Computed values

1. Hg₆S₂SeTe₃ (P3m1, #156): PET-OMat-S (machine-learned potential) lowest optical-branch frequency at the BZ center (negative for an imaginary mode) 12.95 cm^-1
2. K5H4I (Immm): LDA (remark: doubtful: it includes the strain energy of another functional's geometry) ΔEf -0.52 eV atom⁻¹
3. KClF₂ (R3̄m, #166): r²SCAN ρ_calc 2.045 g cm⁻³, mean distance to the closest neighbouring atom 2.073 Å, lattice parameter along the a axis 4.341 Å, average K-site bond length (6 nearest neighbors) 2.672 Å
4. RbH (P63/mmc): AM05 low-frequency dielectric constant 8.1
5. HgCd₃S₂Te₂ (R3m, #160): PBEsol+D3(BJ) lowest optical-branch frequency at the BZ center (negative for an imaginary mode) 14.47 cm^-1
6. AgKCsSb (P2₁/m, #11): vdW-DF-cx electron effective mass 0.38 m_0
7. PdV₅ (Cmmm, #65), -1.5% uniaxial strain along [001]: HSE06 computed VBM–CBM gap 0.00 eV
8. chalcopyrite AlAgSe₂: PBEsol+D3(BJ) computed VBM–CBM gap 1.11 eV; vs lab value: band gap = 2.55 eV (chalcopyrite)
9. Al₂GaBN₄ (I4̄, #82): DD-RSH-CAM computed minimum direct band gap 5.002 eV
10. NiB (P6₃/mmc, #194): r2SCAN+rVV10 electronic density of states near the Fermi level (within about 0.2 eV) 0.532 states/eV per atom, average vF 4.059 10⁵ m/s
11. CdTi₂ (C2/m, #12): PBEsol (remark: doubtful: the average over energy may be far from the value at the Fermi level itself, and can even change the other way) electronic density of states near the Fermi level (within about 0.4 eV) 0.778 states/eV per atom
12. CdBeSi₂As₄ (I4̄, #82): TPSSh average volume per atom 21.5 Å3/atom
13. SnAu₂Y₂ (Immm, #71), on the lattice of Y2Pt2Sn: MACE-MPA-0 (machine-learned potential) lowest optical-branch frequency at the BZ center (negative for an imaginary mode) 45.45 cm^-1
14. LuAsTe (P4/nmm, #129): BEEF-vdW (remark: without LO-TO splitting) top zone-centre optical mode 154 cm^-1
15. PbCuAsO₄ (P1̄, #2), -1.5% biaxial strain in the (001) plane: HSE06 computed minimum direct band gap 3.455 eV
16. YSc3Ga2N6 (P2/m): vdW-DF3-opt2 average volume per atom 11.4 Å3/atom